Calculated properties

With HSE06 on r2SCAN geometries, we obtain for an In atom (bonded to 6 O; 3.22 Å from the defect) at an O vacancy with one H 3.3 Å away (charge -1; as H on metal; the missing O was bonded to 3 In and 1 Zn; the metals nearest to the vacant site are In at 1.7 Å, In at 2.1 Å, In at 2.5 Å, In at 2.7 Å and Zn at 3.7 Å) in amorphous InGaZnO_x (In/Ga/Zn molar ratio 3/1/2) (remark: such values missed their lab check, which had only other elements; a learned potential made the glass; it may ionize in a larger cell; metals trap two of the electrons, and in HSE06 such forms are almost never as stable as charge +1) a ¹¹⁵In nuclear quadrupole coupling constant (C_Q) of 182 MHz.
Calculations on an In atom (bonded to 5 O; to 6 O without the defect; 2.50 Å from the defect) at an O vacancy holding two H (charge +2; as one H on metal and a hydroxyl; the missing O was bonded to 2 In and 1 Zn; nearest metals Zn at 1.9 Å, In at 2.3 Å, In at 2.5 Å, Zn at 2.7 Å and In at 3.4 Å) in amorphous ternary oxide containing indium and zinc in a mole ratio of 5 to 1 with LAK on r2SCAN geometries (remark: such values missed their lab check, which had only other elements; a learned potential made the glass) yield a ¹¹⁵In nuclear quadrupole coupling constant (C_Q) of -236 MHz.